{"formula": "TiNb5Co6", "sg": "Immm", "xc": "DFT-r2SCAN", "V/N [Å3/atom]": 14.4}